1. Pt2Mn3 [P4/mmm]: r²SCAN (remark: not the ground state; doubtful; without LO-TO splitting) highest zone-center phonon frequency 262 cm-1
2. monoclinic Cu2SiS3 [Cc], +3% biaxial strain in the (001) plane, other dimensions held: GGA-PBEsol lowest optical phonon at the zone centre (negative if imaginary) 64.89 cm⁻¹
3. InBiO4 [Cmmm]: r²SCAN bulk modulus 157 GPa
4. MoCoMn2O6 [R3]: GGA-PBEsol bulk modulus 239 GPa
5. Ge4Te3Se [R3m]: GGA-PBEsol density 6.160 g/cm³, mean distance to the nearest neighbour 2.715 Å, lattice constant a 8.230 Å, lattice constant c 10.37 Å, mean distance from Te to its 6 nearest neighbours 2.949 Å, mean distance from Se to its 6 nearest neighbours 2.944 Å
6. Bi2Ca3Ba2O2 [P-4m2]: WC formation energy -1.84 eV/atom
7. Ca2P2O7 [C2/m]: DFT-LDA mean electron effective mass 0.53 m_e
8. Mn2SrSb2 [P-3m1], -2% (0001) biaxial strain: GGA-PBEsol (remark: not the ground state) net magnetic moment 1.26 μB/atom
9. CrB-type YGe [Cmcm]: HSE computed band gap 0.00 eV; vs measured: band gap = 0 eV (metallic, no gap)
10. Ga6AgCuSc4 [Fmm2]: AM05 density of states within about 0.4 eV of the Fermi level 0.548 states/eV per atom
11. CaAgSbO4 [I-4]: HSE (remark: doubtful: it relaxed to a cell whose proportions differ from the given one's by over 8%) computed band gap 2.96 eV
12. chalcopyrite ZnSiAs2 [I-42d], P = 1.5 GPa: SevenNet-0 (machine-learned potential) volume 21.9 Å³/atom
13. Zn3AuPd2 [P4/mmm], P = 10 GPa: r²SCAN lowest optical phonon at the zone centre (negative if imaginary) 72.28 cm⁻¹
14. MgSnO3 [Cmcm]: r²SCAN lowest optical phonon at the zone centre (negative if imaginary) -80.24 cm⁻¹, mean electronic relative permittivity 3.800, long-wavelength refractive index (mean over directions) 1.950
15. AgGeSb [P6_3mc]: MACE-MPA-0 (machine-learned potential) volume 24.4 Å³/atom
16. AlBN2 [P-4m2], -1% (001) biaxial strain: rSCAN volume 7.9 Å³/atom